formula & space group & system & functional & remark & result \\
\hline
Hg5S3SeTe & R3m & - & r2SCAN meta-GGA & - & volume per atom 23 Å³/atom \\
Cu₂CdSiTe₄ & No. 40 & - & GGA-PBEsol & - & E_form -0.1 eV atom⁻¹ \\
SiTe₂ & No. 205 & - & GGA-PBEsol & - & average DOS within approximately ±0.4 eV of the Fermi level 0.557 states/eV per atom \\
SrGe2I6 & C2/m & +2% biaxial strain in the (001) plane & r2SCAN+rVV10 & - & cell length a 18.98 Å; lattice parameter b 4.467 Å; unit cell dimension c 8.689 Å; theoretical density 4.581 g/cm3; mean nearest-neighbour (NN) spacing 3.037 Å; shortest I nearest-neighbour distance 2.966 Å \\
ordered BaZr₀.₅Ti₀.₅O₃ & No. 123 & - & GGA-PBEsol & - & median optical excitation energy 7.038 eV \\
CO₂ & No. 167 & 4 GPa & HSE06+D3 & - & calculated energy gap 8.7 eV \\
Co3Rh3Pt2 & Pmm2 & - & WC & doubtful: it includes the strain energy of another functional's geometry & E_form 0.0 eV atom⁻¹ \\
YMn₂B₂ & No. 139 & - & GGA-PBEsol & - & cell length a 3.429 Å; unit cell dimension c 9.791 Å; theoretical density 6.360 g/cm3; mean nearest-neighbour (NN) spacing 2.235 Å \\
Ag4TeSeS6 & P1 & - & PET-OMat-S (machine-learned potential) & - & E_form 0.0 eV atom⁻¹ \\
ordered Cs₀.₄Na₀.₂Li₀.₄Br & No. 1 & +3% uniaxial deformation along [100], cell otherwise fixed & GGA-PBEsol & - & m_e* 0.37 mₑ \\
ordered CrTa₀.₅Nb₀.₅C₂ & No. 10 & - & r2SCAN meta-GGA & - & volume per atom 10 Å³/atom \\
UMn2Ge2 & I4/mmm & +2.4% biaxial strain in the (001) plane & HSE06 hybrid DFT & - & average DOS within approximately ±0.2 eV of the Fermi level 0.300 states/eV per atom; electron spin polarization in an energy window around E_F -13.96 %; maximum atom-resolved spin moment 4.126 μB \\
Hf₃Co₄Al & No. 166 & - & HSE06 hybrid DFT & - & E_form -0.6 eV atom⁻¹ \\
C8H12O4 & P-1 & at 6 GPa & TASK & - & calculated direct band gap 3.847 eV \\
C3H3BrN2S3 & P21/m & -1% biaxial strain in the (001) plane & r2SCAN+D3(BJ) & doubtful & m_e* 3.55 mₑ \\
SrCu2O2 & I41/amd & +2.25% uniaxial strain along [110] & HSE06 hybrid DFT & - & m_e* 0.37 mₑ \\
Mn₂Ag₂AsS₆ & No. 12 & C2/m configuration, 56% heteroatomic pairs & r2SCAN meta-GGA & - & average DOS within approximately ±0.4 eV of the Fermi level 0.275 states/eV per atom; electron spin polarization in an energy window around E_F 93.18 % \\
ZrNbMn2Ge2 & P4mm & on the lattice of ZrNbV2Ge2 & r2SCAN meta-GGA & - & average DOS within approximately ±0.2 eV of the Fermi level 0.583 states/eV per atom; electron spin polarization in an energy window around E_F -22.65 %; maximum atom-resolved spin moment 2.798 μB \\
Pt₅Pd₇ & No. 8 & - & EAM (force field) & - & incompressibility 254 GPa \\
InTe₂ & No. 164 & +1% (10-10) biaxial strain, out-of-plane dimension fixed & r2SCAN meta-GGA & - & calculated energy gap 0.0 eV \\
C₁₁H₁₇NO₃ & No. 1 & - & r2SCAN+D3(BJ) & doubtful & directional harmonic mean hole mass ⟨1/m_h*⟩⁻¹ 4.505 mₑ \\
InGa3BSb5 & R3m & - & PET-MAD-S 1.6 (machine-learned potential) & - & lowest q = 0 optical phonon frequency ν_opt (minus sign if imaginary) 30.50 cm-1 \\
Ca3SbBrCl2 & P4/mmm & - & PET-MAD-S 1.6+D3(BJ) (machine-learned potential) & - & modulus of rigidity (Hill average) 24.12 GPa; VRH Young's modulus 58.58 GPa; c11 83.20 GPa; c12 8.25 GPa; c13 9.31 GPa; c33 87.30 GPa \\
AlGa3Sn4O14 & P1 & - & HSE06 hybrid DFT & - & calculated energy gap 3.4 eV \\
Mn₄Pt₅ & No. 139 & - & SOGGA11 & doubtful: it includes the strain energy of another functional's geometry & E_form -0.3 eV atom⁻¹ \\
MoPt2Se5Te & P3m1 & - & r2SCAN+rVV10 & - & c44 16.80 GPa; Poisson's ratio ν_H in the Hill approximation 0.247 \\
TaVMoGa₄ & No. 119 & - & PET-OMAD-S (machine-learned potential) & - & c44 75.86 GPa; Poisson's ratio ν_H in the Hill approximation 0.271; longitudinal sound velocity v_l (polycrystalline) 5.292 km/s; polycrystalline shear wave velocity 2.966 km/s; Debye temperature Θ_D from the average sound velocity 399.8 K \\
Ir₃Sn₄ & No. 12 & uniaxial [100] strain of -3.6% & r2SCAN meta-GGA & - & average DOS within approximately ±0.2 eV of the Fermi level 0.505 states/eV per atom; uniaxial normal stress (compression negative) -5.242 GPa \\
Ga₄BPAs₄ & No. 44 & +2% (100) biaxial strain, out-of-plane dimension fixed & GFN1-xTB (tight binding) & - & ΔE vs. the undeformed cell 8.780 meV atom⁻¹; mean in-plane stress (negative in compression) 3.119 GPa \\
Hf₃NbSe₇Te & No. 156 & - & r2SCAN+rVV10 & - & average DOS within approximately ±0.4 eV of the Fermi level 0.256 states/eV per atom \\
Hg₂SiTe₄ & No. 121 & - & GGA-PBEsol & doubtful & ε_∞ (isotropic average) 12.29; long-wavelength refractive index n_∞ averaged over polarisation directions 3.505 \\
Mn₂InN & No. 194 & - & GGA-PBEsol & not the ground state & polycrystalline shear wave velocity 3.076 km/s; Debye temperature Θ_D from the average sound velocity 446.5 K \\